Computed values

As2 In1 Rb1 Zn1(100) surface (C2/m) (20.2 Å film) was studied in SG4 (remark: doubtful: it includes the strain energy of another functional's geometry), where its specific surface energy equals 0.4 J/m^2.
Within optB86b-vdW, orthorhombic nickel monogermanide(110) surface (Pnma) (8.7 Å film) (remark: doubtful: it includes the strain energy of another functional's geometry) is found to have a specific surface energy of 1.9 J/m^2.
Within TM, Au1 Ge1 La1 Zn2(100) surface (I4mm) (8.5 Å film) (remark: doubtful: it includes the strain energy of another functional's geometry) is found to have a specific surface energy of 1.4 J/m^2.
Within MACE-MPA-0 (machine-learned potential), ordered Ta$_{0.1}$Nb$_{0.9}$(110) surface (P4/mmm) (4.6 Å film) is found to have a specific surface energy of 2.0 J/m^2.
Within r2SCAN meta-GGA, Hf1 Nb5 Ta4(110) surface (P4/mmm) (9.3 Å film) is found to have a specific surface energy of 2.2 J/m^2.
Within r2SCAN+SOC, Cr1 Ir3(111) surface (Pm-3m) (6.5 Å film) (remark: doubtful: it includes the strain energy of another functional's geometry) is found to have a specific surface energy of 2.6 J/m^2.
Within HSE06 hybrid DFT, Ag1 Ti2(100) surface (I4/mmm) (5.8 Å film) (remark: doubtful: it includes the strain energy of another functional's geometry) is found to have a specific surface energy of 2.0 J/m^2.
The (10-10) surface of RhCo (P-3m1) (6.8 Å film) was studied in r2SCAN meta-GGA (remark: doubtful: this method may have relaxed the cell to another structure than the given one), where its specific surface energy equals 2.4 J/m^2.
Within PET-OMAD-S (machine-learned potential), the (11-20) surface of Au2SnBi (P-6m2) (6.7 Å film) is found to have a specific surface energy of 0.6 J/m^2.
Within DFT (PBEsol), the (10-10) surface of KSrSb (P63/mmc) (5.0 Å film) is found to have a specific surface energy of 0.8 J/m^2.
Within HSE06 hybrid DFT, Au5 Ga1 Sc6(010) surface (Cmmm) (7.1 Å film) (remark: doubtful: it includes the strain energy of another functional's geometry) is found to have a specific surface energy of 1.2 J/m^2.
Within MACE-MPA-0 (machine-learned potential), Cr1 N5 Ti4(110) surface (I4/mmm) (8.4 Å film) (remark: not the ground state) is found to have a specific surface energy of 1.2 J/m^2.
Experimentally, Au (Fm-3m) has a mean surface energy of 1.37 J/m². Within HSE06 hybrid DFT, hcp gold(11-20) surface (7.1 Å film) (remark: doubtful: it includes the strain energy of another functional's geometry) is found to have a specific surface energy of 0.9 J/m^2.
Within HSE06 hybrid DFT, Ba1 Mn1 P2 S8(10-10) surface (P-3) (10.0 Å film) (remark: doubtful: it includes the strain energy of another functional's geometry) is found to have a specific surface energy of 0.3 J/m^2.
Within HSE06 hybrid DFT, Mg3 Sr4(110) surface (I4/mmm) (8.6 Å film) (remark: doubtful: it includes the strain energy of another functional's geometry) is found to have a specific surface energy of 0.4 J/m^2.
Within r2SCAN meta-GGA, C1 Hf4 N3(10-10) surface (P-3m1) (5.5 Å film) is found to have a specific surface energy of 2.4 J/m^2.